Calculated properties

With PET-OMat-S (machine-learned potential), we obtain for ordered IrGe₀.₂₅Si₀.₇₅ (R3) a shear modulus (Hill average) of 74.99 GPa, a Young's modulus (Hill average) of 202.7 GPa, an elastic constant C11 of 332.4 GPa, an elastic constant C12 of 177.8 GPa, an elastic constant C13 of 174.3 GPa and an elastic constant C33 of 332.5 GPa. Calculations on VWO₅ (I4mm) with DFT (PBEsol) yield a volume of 16.5 Å³ per atom.